## reaction Ni(CH2CHCH2)(Cp)* → Ni(Cp)* + CH2CHCH2* on Al-terminated NiAl(100)
harmonic transition-state theory on RPBE//rev-vdW-DF2 results
remark: the saddle has no imaginary mode on a rigid slab; the barrier may be too low, as DFT didn't follow the whole path
log10 kf(200 °C) in s⁻¹: 10.7
log10 kf(300 °C) in s⁻¹: 11.0
log10 kf(400 °C) in s⁻¹: 11.2
log10 of the site-normalized backward rate constant in s⁻¹ at unit coverages, 300 °C: -3.7
reactive sticking coefficient at 300 °C (log10): 0.0

## intermediate of the gas-phase oxidative addition Rh(Me-amd)(CO) + H2S → RhH(Me-amd)(SH)(CO), singlet, with both the old and the new bonds; Me-amd: N,N'-dimethylacetamidinate
PBE0-D3(BJ)//ωB97X-D3(BJ) results
remark: not checked against measurements
H_rel (298 K, separated reactants as zero): -113.4 kJ/mol